Calculated properties

FeCoZn (I4mm, #107) by r2SCAN => enthalpy of formation -0.04 eV per atom
Cs2KPu3O12 (R-3m) by r2SCAN => enthalpy of formation -2.40 eV per atom
Ba4AsSe3 (I4/mmm) by r2SCAN+rVV10 => enthalpy of formation -2.02 eV per atom
RbTlCaCl4 (I4mm, #107) by r2SCAN+rVV10 => enthalpy of formation -2.18 eV per atom